First-principles data

At the DFT (PBEsol) level, MgCdHg2Se4 (space group P-1) shows a me* of 0.38 m₀.